Calculated properties

With r²SCAN, we obtain for trigonal Ti10C9Bi [P3m1] a net spin moment of 0.0 μB per atom.